Calculated properties

At the transition-state theory on rev-vdW-DF2//r²SCAN+rVV10 level, the reaction SiMe2(nOct)(NMe2) → C12H28NSi* + H* (by C-H scission, with the H going to the surface's N; SiMe2(nOct)(NMe2) = (dimethylamino)dimethyl(octyl)silane) on bare TiN(100) (1.78 nm² cell, gas at 10 Pa) (remark: this method missed its lab check on sticking probabilities; crowded by its periodic images; with estimated vibrations) shows a log10 of the surface reaction rate constant relative to the adsorbed state, k in s⁻¹, T = 250 °C of 2.3.

According to transition-state theory on rev-vdW-DF2//r²SCAN+rVV10, the reaction Hf(NMe2)4 → Hf(NMe2)3* + NMe2* (Hf(NMe2)4 = tetrakis(dimethylamido)hafnium) at a full inhibitor layer of imidazole (bound by imidazole → C3H3N2* + ½ H2; 6.1 per nm²), less one molecule per cell, on clean W(110) (1.48 nm² cell, gas at 10 Pa) (remark: not checked against measurements; the inhibitors move aside, over an unknown barrier; the product can fall back, so it assumes a further step that takes 1 s; with estimated vibrations) has a log10 of net reaction events per site per second at 150 °C, disregarding competing reactions of -36.6, a log10 of net reaction events per site per second at 250 °C, disregarding competing reactions of -33.4 and a log10 of net reaction events per site per second at 350 °C, disregarding competing reactions of -31.2.